compound; symmetry; system; functional; remark; surface energy σ [J m⁻²]
B2 LuAu; Pm-3m; (110) surface, 10.0 Å film; DFT-PBE; -; 1.04
(100) HfZrTi4N6 surface; C2/m; 13.8 Å thick film; DFT-r2SCAN; doubtful: it includes the strain energy of another functional's geometry; 3.00
(100) CoPd surface; C2/m; 13.1 Å thick film; PET-OMat-S (machine-learned potential); -; 1.52
(11-20) ordered Ga0.5Al0.5N surface; R3m; 9.4 Å thick film; CHGNet 0.3.0 (machine-learned potential); -; 1.33
(10-10) ScCuSi surface; P-62m; 5.5 Å thick film; DFT-r2SCAN; doubtful: it includes the strain energy of another functional's geometry; 1.97
(101) HfWO4 surface; P4/mmm; 8.6 Å thick film; PET-OMat-S (machine-learned potential); -; 1.06
YTaO4; P21; (100) surface, 5.1 Å film; DFT-PBEsol; -; 1.17
B19 WIr; Pmma; (100) surface, 11.1 Å film; PET-MAD-S 1.6 (machine-learned potential); -; 2.91
(110) Nb2WCrN2 surface; P4mm; 8.7 Å thick film; DFT-PBEsol; doubtful: it includes the strain energy of another functional's geometry; 2.41
(11-20) ordered AlP0.5Sb0.5 surface; P3m1; 6.1 Å thick film; WC; doubtful: it includes the strain energy of another functional's geometry; 0.65
(10-10) NiPt surface; R-3m; 5.5 Å thick film; DFT-PBE; -; 1.88
(11-20) AuAlSn2 surface; P-3m1; 6.8 Å thick film; DFT-PBE; doubtful: it includes the strain energy of another functional's geometry; 0.56